With r²SCAN with HSE06 band edges, we obtain for the point defect Re_C in cubic C in Fd-3m (remark: a further charge may be stable) a highest stable charge of 1 e and a lowest stable charge of -1 e.